Computed values

Task: estimate the r2SCAN result for an Si2=N• dangling bond near the Si3N4/polar GaN interfaces (4.8 Å into the amorphous Si3N4 from interface 2, the N face, (000-1), of GaN against Si3N4, total charge 0, reaction: N-H + H′2 → N-H′ + HH′) (remark: one path at one site in one model; not checked against measurements).
Answer: energy of the initial state relative to the neutral passivated site alone and H2 in the gas 0.60 eV and energy of the final state relative to the neutral passivated site alone and H2 in the gas 0.60 eV